Relaxed structures from a DFT study of interstitial H in amorphous In-Ga-Mg oxide (In:Ga:Mg = 1:1:1)

They can include metastable forms and reference structures, such as a clean host or a free molecule. Learned potentials proposed many of the starting structures, and made any amorphous part.

A periodic cell (Ga22HIn22Mg22O88, charge -1), relaxed in HSE06:
155
Lattice="12.4219 0 0 0 12.4219 0 0 0 12.4219" pbc="T T T"
In 1.653 1.139 0.07
O 8.837 7.274 0.074
Mg 9.741 9.175 0.083
O 9.564 2.408 0.201
Mg 10.56 0.241 0.42
O 3.538 6.926 0.51
O 11.086 10.694 0.522
O 0.972 5.994 0.678
O 7.964 9.928 0.737
Mg 7.22 8.074 0.769
Ga 8.375 3.616 0.865
O 11.122 8.036 1.106
O 1.376 11.605 1.24
In 5.105 0.869 1.342
O 5.361 8.572 1.298
Mg 5.367 3.877 1.509
Mg 1.945 7.743 1.486
O 6.105 11.549 1.474
O 5.986 5.688 1.721
O 6.978 2.771 1.76
Mg 9.804 6.743 1.81
Ga 4.716 6.977 1.946
O 12.004 3.457 1.983
O 1.802 1.713 2.119
O 8.983 4.848 2.119
Mg 0.583 5.151 2.34
Mg 4.877 10.143 2.425
O 11.04 0.184 2.534
O 4.53 2.457 2.539
Ga 7.552 10.889 2.48
O 2.5 4.657 2.646
In 11.137 10.427 2.566
O 8.211 7.559 2.709
O 2.897 9.526 2.725
Ga 2.281 11.281 2.764
Ga 2.807 2.919 3.024
O 11.286 6.008 3.041
O 4.003 12.037 2.97
O 9.216 10.767 3.187
In 0.161 1.323 3.258
In 10.532 3.958 3.33
In 7.366 5.71 3.262
O 1.405 7.062 3.314
Ga 7.286 2.266 3.54
O 7.457 0.316 3.598
O 4.087 6.988 3.607
O 6.447 9.931 3.627
Mg 9.458 0.278 3.709
O 9.162 2.327 3.721
Ga 12.112 7.401 3.898
O 11.773 9.183 4.012
Ga 2.709 5.699 4.25
O 1.31 12.04 4.16
O 6.98 3.997 4.398
Mg 2.854 8.431 4.393
In 7.738 8.58 4.5
In 4.093 0.856 4.636
O 11.738 2.499 4.712
O 2.69 2.345 4.773
O 5.957 1.79 5
O 4.111 4.664 5.114
O 6.974 6.665 5.079
O 9.973 4.588 5.257
O 1.363 4.635 5.433
H 5.265 8.579 5.537
O 9.394 0.394 5.728
Ga 5.578 3.593 5.658
O 2.749 6.952 5.682
O 11.867 7.165 5.747
In 7.272 0.217 5.813
In 9.753 2.52 5.798
O 9.104 9.219 5.81
In 4.973 6.718 5.984
O 2.9 9.693 5.954
Mg 11.039 9.111 6.097
In 1.647 11.341 6.114
Mg 7.836 5.051 6.22
Mg 4.782 10.357 6.325
Mg 0.185 3.16 6.396
Ga 2.819 3.67 6.354
Ga 10.734 5.827 6.404
O 3.762 12.275 6.369
O 12.044 10.859 6.463
O 6.615 10.91 6.665
O 8.113 3.143 6.887
In 1.227 6.29 6.939
O 4.469 2.839 7.029
O 5.984 4.932 6.976
O 9.094 6.258 6.987
In 10.775 12.24 7.24
O 11.117 2.057 7.319
Mg 8.185 9.902 7.344
O 1.704 2.477 7.505
O 11.934 5.134 7.644
O 6.954 0.728 7.843
O 2.694 4.948 7.833
O 4.432 7.523 7.844
Mg 3.56 1.303 7.979
O 10.62 8.325 8.052
In 2.958 9.184 8.121
O 1.994 11.203 8.2
O 9.373 11.166 8.259
Ga 7.707 2.299 8.442
Ga 9.064 7.325 8.431
O 1.575 7.709 8.437
O 7.597 8.373 8.429
O 4.876 10.1 8.4
Ga 5.071 4.052 8.501
Ga 5.978 11.693 8.608
O 11.737 0.309 9.132
Mg 3.394 6.359 9.092
Ga 11.012 2.058 9.183
In 5.747 8.235 9.281
O 4.618 0.289 9.429
In 1.724 3.684 9.427
Ga 0.726 11.612 9.431
O 3.627 2.849 9.477
O 6.387 3.05 9.468
O 9.187 2.014 9.552
Mg 11.38 5.434 9.635
O 5.042 5.494 9.624
O 9.472 6.045 9.69
Ga 11.241 8.791 9.676
O 11.924 3.468 9.931
O 7.146 10.947 9.899
Ga 9.054 11.05 10.036
O 0.151 9.973 10.073
O 3.493 8.218 10.288
O 1.986 5.639 10.359
Mg 1.527 7.69 10.45
O 11.954 7.238 10.482
O 9.781 9.442 10.583
In 4.975 2.096 10.822
Mg 3.687 11.708 10.856
O 1.722 11.909 10.964
Mg 8.381 1.523 11.296
Mg 5.934 5.41 11.311
O 6.065 7.561 11.296
Ga 9.112 5.837 11.453
O 9.068 12.152 11.509
O 4.762 10.324 11.679
O 1.542 3.22 11.785
O 6.486 1.044 11.878
O 7.746 4.64 11.857
Ga 4.491 8.463 11.894
In 6.74 11.197 11.926
O 10.869 5.276 11.993
O 12.039 1.242 12.142
O 3.749 0.879 12.186
O 4.625 4.037 12.159
In 2.668 4.975 12.204
In 0.587 10.418 12.162
In 11.719 3.288 12.271
Ga 12.018 6.958 12.344
O 1.21 8.496 12.285

A periodic cell (Ga22HIn22Mg22O88, charge -1), relaxed in r2SCAN:
155
Lattice="12.4219 0 0 0 12.4219 0 0 0 12.4219" pbc="T T T"
Mg 9.716 9.185 0.034
In 1.627 1.185 0.116
O 8.862 7.308 0.065
O 9.511 2.434 0.233
Mg 10.493 0.238 0.443
O 3.509 6.942 0.492
O 11.032 10.687 0.513
O 0.951 6.038 0.684
O 7.943 9.912 0.746
Mg 7.222 8.028 0.816
Ga 8.329 3.679 0.866
O 11.14 8.055 1.122
O 1.307 11.634 1.245
O 5.344 8.569 1.26
O 5.859 11.389 1.348
In 5.351 0.926 1.387
Mg 1.929 7.816 1.484
Mg 5.231 3.941 1.612
O 6.877 2.881 1.726
O 5.978 5.709 1.806
Mg 9.803 6.732 1.796
Ga 4.697 6.994 1.938
O 11.954 3.475 1.975
O 1.719 1.713 2.163
O 8.932 4.875 2.158
Mg 0.553 5.153 2.327
Mg 4.751 10.105 2.395
Ga 7.388 10.937 2.406
O 10.895 0.104 2.542
O 4.483 2.415 2.629
O 2.509 4.662 2.608
In 11.002 10.348 2.562
O 8.259 7.584 2.724
O 2.771 9.484 2.665
Ga 2.215 11.279 2.761
O 7.406 0.409 2.927
Ga 2.726 2.915 3.044
O 3.938 11.949 3.019
O 11.248 5.987 3.066
In 0.054 1.234 3.232
In 10.475 3.952 3.339
O 1.375 7.053 3.323
O 9.038 10.605 3.262
In 7.332 5.823 3.399
Ga 7.298 2.289 3.467
O 4.042 7.035 3.6
O 6.311 9.933 3.588
Mg 9.267 0.181 3.652
O 9.146 2.273 3.697
Ga 12.074 7.389 3.895
O 11.712 9.163 4.039
O 1.181 11.979 4.145
Ga 2.684 5.709 4.224
O 7.024 4.038 4.444
Mg 2.763 8.445 4.367
In 7.863 8.833 4.409
In 4.134 0.925 4.513
O 11.756 2.489 4.699
O 2.64 2.349 4.794
O 6.057 1.72 4.903
O 6.727 7.023 5.019
O 4.147 4.621 5.062
O 9.967 4.465 5.367
O 1.376 4.66 5.404
O 9.402 0.268 5.661
In 9.836 2.355 5.739
Ga 5.621 3.494 5.654
O 2.786 6.971 5.678
O 11.892 7.128 5.747
In 4.957 6.483 5.939
O 9.136 9.158 5.92
O 3.034 9.758 5.901
Mg 11.071 9.093 6.118
In 1.68 11.417 6.108
Mg 4.822 10.742 6.233
In 7.329 0.52 6.285
Ga 2.824 3.628 6.331
O 6.728 11.005 6.288
O 3.742 12.403 6.266
Mg 0.155 3.189 6.403
Ga 10.739 5.807 6.406
Mg 7.992 4.71 6.48
O 12.117 10.782 6.56
O 7.954 2.6 6.661
In 1.242 6.293 6.915
O 9.065 6.282 6.879
O 4.456 2.759 7.005
O 6.052 4.81 6.984
O 11.132 1.996 7.342
Mg 8.043 9.958 7.302
In 10.782 12.164 7.25
O 1.658 2.556 7.521
O 11.962 5.128 7.651
O 4.616 7.55 7.68
O 2.819 4.972 7.76
Mg 3.335 1.163 7.994
O 10.725 8.304 8.011
In 3.226 9.137 8.025
O 1.992 11.874 8.129
O 4.889 10.341 8.173
O 9.264 11.201 8.218
O 6.841 0.796 8.257
Ga 9.121 7.388 8.312
O 1.726 7.756 8.358
O 7.61 8.372 8.432
Ga 4.983 3.993 8.504
H 8.383 4.179 8.462
Ga 7.784 2.656 8.602
Ga 5.844 11.785 8.897
Mg 3.369 6.375 9.028
O 11.594 0.235 9.237
Ga 10.974 2.015 9.218
In 5.917 7.663 9.302
In 1.663 3.698 9.431
Ga 0.739 11.721 9.412
O 3.594 2.935 9.491
O 5.115 5.593 9.538
O 4.432 0.319 9.618
O 9.183 1.927 9.621
O 6.279 3.136 9.628
Ga 11.301 8.85 9.628
Mg 11.38 5.461 9.657
O 9.509 6.174 9.652
O 11.88 3.46 9.932
O 0.308 9.972 9.947
O 7.129 10.873 9.918
Ga 9.04 11.109 10.013
O 3.618 8.111 10.173
O 1.969 5.67 10.303
O 12.006 7.292 10.443
Mg 1.563 7.804 10.376
O 9.862 9.52 10.539
In 4.884 2.085 10.886
O 1.664 11.965 11.008
Mg 3.609 11.74 11.083
Mg 8.336 1.496 11.335
Mg 5.952 5.245 11.28
Ga 9.112 5.899 11.399
O 6.113 7.4 11.387
O 9.028 12.128 11.541
O 4.705 10.24 11.557
O 1.505 3.252 11.782
O 7.783 4.672 11.816
Ga 4.529 8.403 11.839
O 6.47 1.013 11.902
O 10.875 5.325 11.933
In 6.696 11.107 11.907
In 0.532 10.459 12.136
O 11.995 1.248 12.2
O 4.584 4.062 12.196
In 2.626 5.018 12.194
O 1.229 8.543 12.236
O 3.747 0.922 12.345
In 11.641 3.296 12.267
Ga 12.038 7.017 12.307

A periodic cell (Ga22HIn22Mg22O88, charge -1), relaxed in HSE06:
155
Lattice="12.4219 0 0 0 12.4219 0 0 0 12.4219" pbc="T T T"
Mg 9.714 9.189 0.027
In 1.601 1.192 0.122
O 8.854 7.316 0.067
O 9.499 2.463 0.217
Mg 10.511 0.214 0.437
O 3.517 6.94 0.478
O 11.055 10.675 0.516
O 0.959 6.054 0.67
O 7.942 9.931 0.746
Mg 7.236 8.05 0.84
Ga 8.323 3.693 0.872
O 11.132 8.049 1.104
O 1.33 11.628 1.242
O 5.351 8.562 1.254
In 5.255 0.914 1.364
O 5.886 11.423 1.369
Mg 1.937 7.807 1.472
Mg 5.247 3.925 1.598
O 6.89 2.873 1.738
O 5.967 5.695 1.817
Mg 9.798 6.738 1.804
O 11.925 3.537 1.941
Ga 4.697 6.988 1.924
O 1.674 1.729 2.166
O 8.931 4.879 2.17
Mg 0.538 5.177 2.309
Mg 4.778 10.106 2.386
Ga 7.408 10.96 2.427
O 10.925 0.076 2.556
O 4.456 2.422 2.591
O 2.472 4.662 2.624
In 10.992 10.326 2.552
O 8.247 7.57 2.729
O 2.807 9.495 2.675
Ga 2.238 11.273 2.754
O 7.46 0.391 2.999
Ga 2.707 2.918 3.035
O 3.946 11.988 2.994
O 11.244 6.005 3.078
In 0.08 1.166 3.288
In 10.484 3.954 3.335
O 1.375 7.072 3.322
O 9.055 10.59 3.259
In 7.322 5.807 3.398
Ga 7.319 2.27 3.465
O 4.027 7.029 3.576
O 6.33 9.933 3.579
Mg 9.306 0.167 3.671
O 9.171 2.279 3.702
Ga 12.081 7.393 3.91
O 11.698 9.16 4.032
Ga 2.685 5.715 4.218
O 1.227 11.956 4.161
O 7.038 4.029 4.447
Mg 2.784 8.444 4.364
In 7.851 8.812 4.402
In 4.124 0.928 4.522
O 11.779 2.456 4.696
O 2.651 2.357 4.785
O 6.044 1.72 4.893
O 6.701 7.017 4.996
O 4.157 4.625 5.054
O 10.035 4.442 5.375
O 1.388 4.671 5.42
Ga 5.623 3.491 5.643
O 9.408 0.264 5.674
In 9.85 2.346 5.734
O 2.805 6.972 5.676
O 11.906 7.132 5.757
In 4.961 6.459 5.944
O 9.115 9.143 5.911
O 3.033 9.751 5.928
Mg 11.054 9.098 6.113
In 1.674 11.397 6.134
In 7.33 0.509 6.256
Ga 2.829 3.641 6.331
Mg 4.806 10.761 6.261
O 6.711 11.005 6.301
O 3.723 12.403 6.258
Mg 0.156 3.188 6.395
Ga 10.764 5.803 6.409
Mg 8.001 4.682 6.511
O 12.1 10.793 6.548
O 7.97 2.577 6.647
In 1.268 6.29 6.922
O 9.083 6.258 6.875
O 4.45 2.76 6.994
O 6.054 4.796 6.979
O 11.128 1.991 7.341
Mg 8.039 9.953 7.297
In 10.772 12.158 7.267
O 1.654 2.602 7.526
O 11.983 5.155 7.668
O 4.662 7.528 7.685
O 2.87 4.985 7.752
Mg 3.312 1.175 7.988
O 10.717 8.318 8.013
In 3.273 9.078 8.018
O 1.927 11.983 8.114
O 6.838 0.783 8.223
O 4.854 10.366 8.186
O 9.255 11.194 8.224
Ga 9.13 7.381 8.296
H 8.366 4.157 8.448
O 1.752 7.745 8.359
O 7.616 8.359 8.433
Ga 4.971 3.986 8.495
Ga 7.765 2.618 8.586
Ga 5.84 11.794 8.895
Mg 3.386 6.36 9.049
O 11.565 0.243 9.243
Ga 10.952 2.023 9.213
In 5.957 7.601 9.301
In 1.654 3.695 9.437
Ga 0.718 11.747 9.42
O 3.581 2.939 9.491
O 5.135 5.577 9.549
O 4.428 0.326 9.612
O 9.164 1.929 9.625
O 6.261 3.107 9.601
Ga 11.301 8.859 9.628
Mg 11.373 5.465 9.661
O 9.504 6.181 9.652
O 11.872 3.458 9.929
O 0.295 9.995 9.942
O 7.117 10.903 9.941
Ga 9.03 11.111 10.02
O 3.627 8.107 10.17
O 1.978 5.652 10.299
O 12.014 7.302 10.439
Mg 1.574 7.792 10.379
O 9.863 9.528 10.539
In 4.877 2.083 10.867
O 1.65 11.97 11.01
Mg 3.594 11.746 11.067
Mg 8.328 1.494 11.349
Mg 5.937 5.262 11.313
Ga 9.105 5.909 11.398
O 6.11 7.405 11.378
O 9.033 12.134 11.546
O 4.689 10.256 11.592
O 1.493 3.255 11.781
O 7.771 4.695 11.829
Ga 4.534 8.409 11.828
O 6.441 1.02 11.91
O 10.873 5.335 11.911
In 6.682 11.114 11.923
In 0.55 10.457 12.136
O 11.982 1.26 12.203
O 4.571 4.067 12.199
In 2.618 5.012 12.189
O 1.245 8.555 12.231
O 3.711 0.934 12.317
In 11.62 3.299 12.267
Ga 12.027 7.009 12.297

A periodic cell (Ga22HIn22Mg22O88, charge -1), relaxed in r2SCAN:
155
Lattice="12.4219 0 0 0 12.4219 0 0 0 12.4219" pbc="T T T"
In 1.577 1.242 0.037
Mg 9.767 9.189 0.011
O 9.469 2.42 0.112
O 8.878 7.352 0.076
Mg 10.497 0.225 0.384
O 11.081 10.69 0.525
O 0.985 6.149 0.649
O 3.592 6.844 0.625
Ga 8.27 3.612 0.809
O 8 9.986 0.779
Mg 7.248 8.091 0.873
O 11.227 8.076 1.106
In 5.139 1.019 1.336
O 5.313 8.665 1.275
Mg 1.991 7.811 1.449
O 6.036 11.621 1.445
O 1.271 11.793 1.362
O 6.894 2.705 1.715
Mg 5.389 4.012 1.781
O 6.111 5.825 1.813
Mg 9.854 6.729 1.769
O 11.873 3.401 1.882
O 8.925 4.845 2.018
Ga 4.781 7.06 2.031
O 1.748 1.861 2.076
Mg 0.488 5.074 2.171
Mg 4.8 10.243 2.373
O 10.902 0.153 2.492
Ga 7.488 10.949 2.47
In 11.013 10.364 2.587
O 4.463 2.512 2.668
O 2.395 4.737 2.669
O 2.844 9.627 2.716
O 8.338 7.616 2.755
Ga 2.246 11.383 2.831
O 11.335 5.961 3.029
O 3.976 12.117 3.019
In 0.057 1.341 3.1
Ga 2.723 3.004 3.074
In 10.398 3.939 3.263
O 1.458 7.189 3.33
In 7.55 5.791 3.443
O 9.113 10.668 3.358
O 7.438 0.308 3.471
Ga 7.221 2.277 3.537
O 6.377 9.849 3.477
Mg 9.407 0.301 3.723
O 4.151 7.114 3.72
O 9.066 2.357 3.828
Ga 12.133 7.391 3.853
O 11.72 9.143 4.039
O 6.66 4.02 4.166
O 1.25 12.138 4.209
Ga 2.595 5.793 4.268
Mg 2.795 8.527 4.363
In 7.854 8.806 4.469
In 4.015 0.999 4.644
O 11.644 2.564 4.586
O 2.525 2.437 4.822
O 9.298 5.07 4.794
O 5.98 1.746 5.019
O 4.043 4.702 5.079
O 6.899 6.864 5.198
O 1.324 4.755 5.538
Ga 5.563 3.584 5.638
In 7.272 0.105 5.729
O 9.353 0.387 5.704
O 2.715 7.066 5.701
O 11.862 7.051 5.731
In 9.828 2.535 5.91
In 4.904 6.596 5.908
O 3.072 9.796 5.877
Ga 10.548 5.762 5.97
O 9.176 8.991 5.968
O 6.708 10.612 6.085
Mg 11.102 9 6.161
In 1.65 11.361 6.156
Mg 0.198 3.04 6.272
Mg 4.776 10.722 6.287
O 3.629 0.024 6.409
Ga 2.801 3.774 6.38
Mg 7.825 5.213 6.372
O 12.086 10.725 6.435
O 8.073 3.164 6.833
O 11.073 4.184 6.777
O 4.424 2.851 6.984
O 5.964 4.923 6.962
In 1.24 6.403 7.012
In 10.708 12.015 7.177
O 11.23 1.651 7.284
O 9.31 6.089 7.274
Mg 8.022 9.794 7.319
O 1.667 2.664 7.587
O 6.759 0.614 7.735
O 4.657 7.648 7.689
O 2.938 5.081 7.797
Mg 3.451 1.439 8.032
O 10.885 8.375 8.136
In 3.186 9.279 8.115
O 4.968 10.363 8.197
O 9.163 11.13 8.159
Ga 7.567 2.204 8.316
O 1.927 11.111 8.265
Ga 4.995 4.125 8.499
Ga 9.349 7.43 8.539
O 1.809 7.804 8.503
O 7.74 8.289 8.544
O 0.09 5.564 8.635
Mg 10.679 4.767 8.697
Ga 5.843 11.829 8.853
Mg 3.493 6.484 9.043
Ga 10.947 1.722 9.157
H 0.097 6.277 9.313
O 11.508 12.378 9.272
O 9.056 1.843 9.386
O 6.316 3.025 9.374
In 1.624 3.949 9.43
In 5.96 7.736 9.352
O 4.455 0.43 9.535
O 3.605 3.08 9.514
Ga 0.537 11.192 9.495
O 5.241 5.646 9.626
Ga 11.55 9.112 9.695
O 9.57 6.042 9.766
O 11.542 3.298 9.864
O 7.136 11.036 9.926
Ga 9.071 11.095 9.973
O 3.801 8.221 10.199
O 2.259 5.773 10.434
O 9.901 9.528 10.516
O 12.209 7.593 10.63
Mg 1.786 7.747 10.58
In 4.908 2.217 10.866
O 1.587 11.822 10.97
Mg 3.57 11.779 10.953
Mg 8.309 1.529 11.197
Mg 5.905 5.475 11.502
Ga 9.109 5.872 11.487
O 6.157 7.543 11.467
O 9.03 12.165 11.494
O 4.771 10.435 11.644
O 1.412 3.351 11.674
O 6.436 1.105 11.831
O 7.717 4.675 11.809
Ga 4.569 8.585 11.893
In 6.765 11.248 11.945
O 11.977 1.248 12.136
In 11.535 3.286 12.123
O 3.663 0.974 12.229
O 10.786 5.339 12.247
O 1.831 8.856 12.239
O 4.664 4.045 12.319
In 2.7 4.998 12.286
Ga 11.911 6.875 12.28
In 0.642 10.467 12.339

A periodic cell (Ga22HIn22Mg22O88, charge -1), relaxed in HSE06:
155
Lattice="12.4219 0 0 0 12.4219 0 0 0 12.4219" pbc="T T T"
Mg 9.779 9.187 0.025
In 1.577 1.246 0.058
O 9.463 2.439 0.096
O 8.868 7.353 0.065
Mg 10.536 0.192 0.393
O 0.969 6.104 0.629
O 3.577 6.778 0.649
O 11.126 10.671 0.566
Ga 8.281 3.634 0.799
O 7.988 9.994 0.776
Mg 7.25 8.101 0.866
O 11.221 8.044 1.075
O 5.294 8.643 1.258
In 5.099 0.999 1.353
Mg 1.97 7.725 1.428
O 1.33 11.794 1.353
O 6.032 11.626 1.459
O 6.921 2.734 1.725
Mg 5.405 4.004 1.679
O 6.1 5.807 1.834
Mg 9.851 6.73 1.762
O 11.839 3.393 1.877
O 8.933 4.854 2.018
Ga 4.77 7.04 2.027
O 1.726 1.881 2.091
Mg 0.465 5.042 2.153
Mg 4.815 10.227 2.381
O 10.937 0.157 2.523
Ga 7.493 10.957 2.476
O 4.463 2.562 2.594
In 11.018 10.386 2.62
O 2.346 4.736 2.705
O 8.331 7.605 2.75
O 2.889 9.675 2.767
Ga 2.271 11.412 2.848
O 11.346 5.961 3.022
O 3.988 12.176 3.027
In 0.062 1.363 3.141
Ga 2.741 3.012 3.067
In 10.394 3.948 3.266
O 1.461 7.22 3.333
O 9.121 10.698 3.336
In 7.545 5.778 3.429
O 7.447 0.323 3.48
Ga 7.236 2.29 3.536
O 6.396 9.841 3.471
Mg 9.412 0.309 3.728
O 4.142 7.112 3.714
O 9.084 2.358 3.836
Ga 12.137 7.382 3.859
O 11.694 9.127 4.033
O 6.732 4.018 4.238
O 1.27 12.151 4.227
Ga 2.597 5.806 4.263
Mg 2.81 8.533 4.365
In 7.84 8.77 4.46
O 11.654 2.59 4.609
In 4.001 0.992 4.689
O 2.556 2.448 4.813
O 9.321 5.071 4.782
O 5.955 1.748 4.997
O 4.046 4.709 5.073
O 6.874 6.862 5.163
Ga 5.547 3.583 5.627
O 1.326 4.759 5.57
In 7.264 0.121 5.722
O 9.343 0.388 5.71
O 11.857 7.044 5.737
O 2.718 7.064 5.699
In 9.831 2.531 5.914
In 4.904 6.586 5.91
O 9.152 9.025 5.943
O 3.068 9.796 5.896
Ga 10.533 5.766 5.987
O 6.68 10.649 6.096
Mg 11.077 9.004 6.154
In 1.634 11.339 6.165
Mg 0.18 3.074 6.31
Mg 7.817 5.16 6.327
Mg 4.759 10.736 6.323
O 3.603 0.022 6.434
Ga 2.802 3.778 6.377
O 12.062 10.738 6.413
O 8.091 3.145 6.848
O 11.046 4.198 6.812
O 5.961 4.914 6.949
O 4.417 2.848 6.97
In 1.252 6.4 7.012
O 9.246 6.128 7.219
In 10.697 12.016 7.182
O 11.209 1.651 7.292
Mg 8.016 9.819 7.305
O 1.665 2.684 7.598
O 6.745 0.62 7.728
O 4.663 7.658 7.677
O 2.976 5.079 7.796
Mg 3.463 1.453 8.039
O 10.858 8.376 8.132
In 3.183 9.277 8.118
O 4.955 10.368 8.224
O 9.168 11.128 8.173
Ga 7.565 2.196 8.326
O 1.903 11.073 8.26
Ga 4.993 4.131 8.485
Ga 9.32 7.426 8.508
O 1.825 7.789 8.495
O 7.733 8.323 8.548
O 0.126 5.536 8.644
Mg 10.71 4.755 8.738
Ga 5.844 11.835 8.856
Mg 3.5 6.496 9.034
Ga 10.919 1.71 9.163
H 0.137 6.246 9.32
In 5.963 7.733 9.326
O 11.52 12.379 9.259
O 9.033 1.799 9.4
O 6.309 3.029 9.366
In 1.668 3.95 9.422
O 4.456 0.435 9.54
O 3.622 3.074 9.504
Ga 0.531 11.18 9.505
O 5.255 5.662 9.596
O 9.554 6.04 9.735
Ga 11.537 9.09 9.696
O 11.495 3.276 9.887
O 7.139 11.084 9.95
Ga 9.072 11.092 9.987
O 3.795 8.232 10.201
O 2.278 5.768 10.423
O 9.91 9.536 10.537
O 12.216 7.569 10.613
Mg 1.789 7.74 10.577
In 4.921 2.215 10.859
O 1.587 11.796 10.977
Mg 3.568 11.794 10.956
Mg 8.315 1.501 11.22
O 6.151 7.554 11.439
Mg 5.908 5.482 11.456
Ga 9.106 5.883 11.465
O 9.057 12.154 11.517
O 4.775 10.455 11.649
O 1.421 3.343 11.653
O 6.429 1.106 11.85
O 7.711 4.699 11.81
Ga 4.591 8.611 11.868
In 6.76 11.262 11.961
In 11.514 3.269 12.118
O 3.656 0.988 12.226
O 11.989 1.247 12.154
O 10.776 5.324 12.206
O 4.67 4.051 12.253
In 2.699 4.981 12.261
Ga 11.904 6.851 12.26
O 1.821 8.821 12.259
In 0.681 10.455 12.366

A periodic cell (Ga22In22Mg22O88), relaxed in r2SCAN:
154
Lattice="12.4219 0 0 0 12.4219 0 0 0 12.4219" pbc="T T T"
Ga 11.936 6.925 0.028
In 1.56 1.28 0.126
O 9.463 2.403 0.114
O 8.946 7.379 0.139
Mg 9.772 9.226 0.089
Mg 10.545 0.202 0.405
O 11.126 10.674 0.541
O 3.65 6.793 0.65
O 1.026 6.19 0.717
Ga 8.298 3.641 0.793
O 8.013 9.98 0.809
Mg 7.272 8.075 0.908
In 5.16 0.996 1.332
O 11.247 8.121 1.316
O 5.321 8.653 1.268
O 1.376 11.75 1.279
O 6.046 11.598 1.425
Mg 2.092 7.805 1.493
O 6.919 2.698 1.682
Mg 5.412 3.998 1.83
O 6.155 5.811 1.802
O 11.871 3.356 1.898
Mg 9.841 6.733 1.858
O 8.928 4.842 2.04
O 1.74 1.818 2.145
Ga 4.825 7.044 2.054
Mg 0.499 5.028 2.178
Mg 4.801 10.229 2.359
O 10.95 0.103 2.509
Ga 7.499 10.927 2.475
In 11.026 10.287 2.621
O 4.478 2.476 2.668
O 2.41 4.71 2.667
O 2.854 9.594 2.736
O 8.309 7.633 2.812
Ga 2.265 11.361 2.806
O 3.993 12.083 3.022
Ga 2.742 2.987 3.086
O 11.356 5.92 3.059
In 0.063 1.32 3.201
In 10.401 3.915 3.273
O 7.475 0.28 3.429
O 1.498 7.163 3.366
O 9.125 10.616 3.405
Ga 7.258 2.263 3.502
In 7.553 5.799 3.485
O 6.355 9.855 3.476
Mg 9.436 0.263 3.711
O 4.186 7.094 3.742
O 9.092 2.32 3.83
Ga 12.165 7.359 3.857
O 6.668 3.997 4.141
O 11.838 9.138 4.091
O 1.241 12.083 4.177
Ga 2.604 5.76 4.291
Mg 2.818 8.488 4.393
In 4.046 0.991 4.626
In 7.772 8.835 4.561
O 11.658 2.56 4.654
O 2.542 2.395 4.818
O 9.284 5.045 4.803
O 6.02 1.709 4.981
O 4.072 4.656 5.052
O 6.914 6.866 5.258
Ga 5.589 3.542 5.629
O 1.368 4.719 5.556
In 7.275 0.075 5.673
O 9.349 0.345 5.694
O 2.739 7.025 5.739
O 11.88 6.992 5.735
In 9.832 2.489 5.927
In 4.91 6.536 5.945
O 9.311 8.73 5.897
O 3.096 9.76 5.92
Ga 10.555 5.709 5.97
O 6.768 10.547 6.012
Mg 11.278 9.014 6.099
In 1.684 11.347 6.109
Mg 4.8 10.722 6.205
Mg 0.194 3.11 6.363
Ga 2.832 3.726 6.362
Mg 7.852 5.091 6.39
O 3.643 12.41 6.377
O 12.115 10.776 6.455
O 8.033 3.061 6.813
O 10.98 4.132 6.806
O 4.453 2.778 6.949
O 5.992 4.874 6.959
In 1.255 6.379 7.067
In 10.639 11.956 7.176
O 9.295 6.048 7.316
O 11.188 1.586 7.354
Ga 9.132 7.856 7.511
O 1.707 2.6 7.57
O 6.699 0.527 7.707
O 4.729 7.623 7.714
O 3.171 5.034 7.788
Mg 7.352 10.182 7.865
Mg 3.414 1.459 8.013
O 10.854 8.375 8.028
In 3.311 9.236 8.131
O 5.105 10.398 8.123
O 9.133 11.029 8.165
O 1.934 11.154 8.24
Ga 7.492 2.134 8.302
O 7.651 8.364 8.417
Ga 4.936 4.121 8.473
O 0.288 5.304 8.511
O 1.858 7.834 8.514
Mg 10.825 4.95 8.752
Ga 5.704 11.941 8.942
Mg 3.536 6.481 9.074
Ga 10.799 1.76 9.174
O 6.246 2.961 9.348
O 11.444 12.335 9.345
O 8.939 1.662 9.381
In 1.662 4.021 9.418
In 6.046 7.576 9.382
Ga 0.715 11.759 9.38
O 3.566 3.061 9.53
O 4.284 0.423 9.58
O 5.287 5.592 9.677
Ga 10.742 8.086 9.805
O 7.117 11.06 9.848
O 11.296 3.321 9.945
O 9.913 6.388 9.891
Ga 9.134 11.086 9.984
O 3.872 8.222 10.174
O 2.324 5.807 10.477
Mg 1.746 7.733 10.55
O 9.832 9.494 10.586
In 4.863 2.253 10.905
O 12.2 7.945 10.93
O 1.547 11.691 10.973
Mg 3.544 11.76 11.087
Mg 8.28 1.483 11.234
Ga 9.204 5.928 11.503
O 6.206 7.527 11.492
O 9.028 12.113 11.523
Mg 5.941 5.464 11.575
O 4.816 10.425 11.612
O 1.393 3.375 11.716
O 6.394 1.054 11.789
O 7.812 4.721 11.761
Ga 4.58 8.571 11.885
In 6.795 11.206 11.929
O 11.994 1.231 12.084
In 11.52 3.283 12.132
O 2.007 8.851 12.244
O 3.628 0.978 12.264
O 4.694 4.012 12.347
In 2.718 4.998 12.318
O 10.841 5.383 12.344
In 0.657 10.328 12.389
